- C<sub>12</sub>H<sub>12</sub>ClCuN<sub>4</sub>O<sub>4</sub>S<sub>4</sub> (P-1, triclinic): r2SCAN+rVV10 valence band DOS mass 9.7 m_e, valence band effective density of states N<sub>v</sub> at 300 K 7.6e+20 cm⁻³, energy offset between the first and second valence bands 0.00 eV